[PBEsol] monoclinic hafnium dioxide (P21/c), Ca_Hf defect, q = -2: on-site force constant of Ca (softest direction) = 12.0 eV/Å², on-site force constant of Ca (intermediate direction) = 14.2 eV/Å², on-site force constant of Ca (stiffest direction) = 15.2 eV/Å²
[HSE06] GaAs (gallium(III) arsenide), Ca_Ga defect, q = -1 (remark: from a small supercell, whose images affect the defect strongly): on-site force constant of Ca (in any direction) = 8.0 eV/Å²
[r2SCAN] corundum (aluminium oxide), Ca_Al defect, q = -1: on-site force constant of Ca (softest direction) = 13.8 eV/Å², on-site force constant of Ca (intermediate direction) = 25.4 eV/Å², on-site force constant of Ca (stiffest direction) = 25.4 eV/Å²
[PBEsol] AlN (aluminum nitride), Ca_Al defect, q = -1: on-site force constant of Ca (softest direction) = 14.1 eV/Å², on-site force constant of Ca (intermediate direction) = 17.1 eV/Å², on-site force constant of Ca (stiffest direction) = 17.1 eV/Å²
[HSE06] zinc-blende Ge0.5Si0.5 (F-43m), Ca_Si defect, ordered supercell, defect charge -2, Ca displaced from the lattice site after relaxation (remark: from a small supercell, whose images affect the defect strongly): on-site force constant of Ca (softest direction) = 4.1 eV/Å², on-site force constant of Ca (intermediate direction) = 4.1 eV/Å², on-site force constant of Ca (stiffest direction) = 9.9 eV/Å²
[r2SCAN] rutile stannic oxide (P42/mnm), Ca_Sn defect, q = -2: on-site force constant of Ca (softest direction) = 9.2 eV/Å², on-site force constant of Ca (intermediate direction) = 15.9 eV/Å², on-site force constant of Ca (stiffest direction) = 18.2 eV/Å²